Simulation summary

Compound; Space group; Theory; Result
GaAlS3; C2/m; HSE; calculated band gap 2.91 eV
LiLa4Cd3; I4/mmm; r²SCAN; "interband ε2 (0.5 eV) 48; interband ε2 (0.75 eV) 33; interband ε2 (1 eV) 32; interband ε2 (1.25 eV) 28; interband ε2 (1.5 eV) 24; interband ε2 (2 eV) 15"
Yb3Ni; Pnma; r²SCAN; formation energy -0.18 eV per atom
Ca3Au2Al3; Pnma; r²SCAN; resistivity times mean free path along worst axis 27.4 ×10⁻¹⁶ Ω m²